First-principles data

SiGe (space group R3m), +0.5% biaxial strain in the (11-20) plane by Tersoff (force field) → energy relative to the unstrained structure 0.621 meV per atom, direction-averaged in-plane stress σip (positive for tension) 0.928 GPa